C17H11Cl6NO4 (P-1, No. 2) by r2SCAN+rVV10 → occupation n_2p per N atom 3.5, nitrogen 2p band centre (filled states only, valence band top at zero) -6.16 eV, occupation n_3p per Cl atom 5.0, chlorine 3p band centre (filled states only, valence band top at zero) -2.85 eV